Simulation summary

formula & case & method & maximum bond angle θ(O-Cr-O) [deg] \\
\hline
gaseous CrO2H(OiPr) & name: hydrido(isopropoxo)dioxochromium & ωB97X-D3(BJ) & 117 \\